Computed values

Hf6PtBi2 (P-62m), (10-10) surface by r²SCAN → γ_surf 1.45 J/m²
ZrOs (Pm-3m), (211) surface by r²SCAN → workfunction 3.38 eV
NaCHN4·H2O (Pmma) by HSE → calculated VBM–CBM gap 6.08 eV
IrFeEr (Imma) by r²SCAN (remark: 4f moments left out) → magnetic moment per atom 0.90 μ_B/atom
Nb3RbO8 (P21/m), fluorine dopant on an oxygen site (FO) by the study of a defect in HSE06 (on r2SCAN's structures) → acceptor transition level of the defect above the valence band maximum (HSE06) 4.38 eV, ionisation energy of the defect's deepest level with respect to the nearer band edge (HSE06) 0.67 eV, dopant donor level below the CBM (HSE06) 0.67 eV
forsterite (Mg2SiO4) (Pnma) by r2SCAN+U → volumetric mass density 3.23 g/cc, decomposition energy ΔEd (compound minus competing phases) -28 meV atom⁻¹; vs observed: density = 3.21 g/cm³ (forsterite, given as specific gravity)
AlInSe3 (P61) by r2SCAN+rVV10 → bulk modulus 33 GPa
CdSc2Se4 (Fd-3m) by r²SCAN → magnetic moment per atom 0.00 μ_B/atom
Ni5PrB2 (P4/mmm) by r²SCAN → shear elastic modulus 59 GPa, Young's modulus 155 GPa
PdAsSe (P213), (100) surface by RPBE → E_ads(H) from RPBE 0.17 eV, RPBE Ead(OOH) 3.745 eV, energy of adsorption of H minus that of OOH using the Hammer–Hansen–Nørskov revised PBE (RPBE) functional -3.58 eV
huntite-type YAl3B4O12 by DD-RSH-CAM with spin-orbit coupling → calculated DD-RSH-CAM direct–fundamental gap difference Eg,dir − Eg 0.03 eV
xenotime-type ScAsO4 by HSE → calculated smallest valence-to-conduction band separation at the same k-point 6.09 eV, volumetric mass density 4.42 g/cc, decomposition energy ΔEd (compound minus competing phases) -114 meV atom⁻¹
TaCo2B4 (Immm) by r²SCAN → magnetic moment per atom 0.00 μ_B/atom
Mg36C (P-3m1), non-spin-polarized by r²SCAN → volumetric mass density 1.82 g/cc, E_coh per atom 1.84 eV atom⁻¹, electronic density of states at the Fermi level N(EF) 0.365 per eV per atom
NaMg4(AsO4)3 (I-42d), (102) surface by r2SCAN+rVV10 → γ_surf 1.49 J/m²
AgGe2SbTe4 (Pm) by r²SCAN → magnetic moment per atom 0.00 μ_B/atom